Within rev-vdW-DF2, the band of the O-H stretch of OH bonded to Hf (one mode per cell) at the reacting site after the step O-Hf(OMe)3* + H2O → O-Hf(OH)(OMe)2* + MeOH (earlier: Hf(OMe)4 monomer binds at O-H and loses OMe as MeOH) on (101) surface of α-cristobalite SiO2 with 4.9 Q³ silanols/nm² (1.6 nm² surface cell) (remark: not checked against measurements; the product may have lower forms) is found to have a surface-normal component of the infrared intensity per cell of 14 km/mol.

The band of the N-H stretch of weakly hydrogen-bonded NH bonded to two Si (one mode per cell) at the reacting site after the step N-HfCl3* + N2H4 → N-HfCl2(NHNH2)* + HCl (earlier: HfCl4 binds at N-H and loses Cl as HCl) on β-Si3N4(0001) functionalized with NH2 at 6.0/nm² and NH at 6.0/nm² (1.5 nm² surface cell) was studied in r2SCAN+rVV10 (remark: not checked against measurements; the product may have lower forms), where its surface-normal component of the infrared intensity per cell equals 17 km/mol.